DFT results

With DFT-HSE06, we obtain for Mn on Ge's site in diamond-cubic Ge [Fd-3m] (at the measured lattice, charge -1, spin 2, about Cs symmetry, nucleus: Ge with 4 Ge at 2.43 to 2.46 Å, 4.02 Å from the atom with the most spin, mean of 2 alike) (remark: the isotropic part lacks core polarization) a principal ⁷³Ge hyperfine value (smallest in size) of -3.03 MHz, a principal ⁷³Ge hyperfine value (middle in size) of -3.10 MHz and a principal ⁷³Ge hyperfine value (largest in size) of -3.43 MHz.